Simulation summary

Calculations on WTeSe in No. 187 with r2SCAN+rVV10 yield a G-modulus of 35.7 GPa, a Young modulus of 85.2 GPa, a Poisson's ratio of 0.19, a theoretical density of 9.38 g/cm³, a hydrostatic bulk modulus of 37.0 GPa and a universal anisotropy factor A$_U$ of 3.2. With DFT (r2SCAN), we obtain for Sc$_6$P$_5$S in No. 12 a G-modulus of 73.8 GPa, a Young modulus of 179 GPa, a Poisson's ratio of 0.21, a theoretical density of 3.39 g/cm³, a hydrostatic bulk modulus of 104 GPa and a universal anisotropy factor A$_U$ of 0.25. Calculations on the Sc-Ni-Ir compound Sc$_3$NiIr$_2$ in No. 164 with DFT (r2SCAN) yield a G-modulus of 56.6 GPa, a Young modulus of 151 GPa, a Poisson's ratio of 0.34, a theoretical density of 9.79 g/cm³, a hydrostatic bulk modulus of 154 GPa and a universal anisotropy factor A$_U$ of 0.63. With r2SCAN+rVV10, we obtain for the potassium lithium indium arsenide K$_2$LiInAs$_2$ in No. 64 a G-modulus of 18.2 GPa, a Young modulus of 45.3 GPa, a Poisson's ratio of 0.24, a theoretical density of 3.68 g/cm³, a hydrostatic bulk modulus of 29.1 GPa and a universal anisotropy factor A$_U$ of 0.47.